Simulation summary

optB86b-vdW run on tsumoite (BiTe) finished: density = 8.05 g/cm³, energy above competing phases = 4 meV/atom, states at Fermi level = 0.03 per eV per atom; vs expt.: density 8.16 g/cm³ (tsumoite, hexagonal)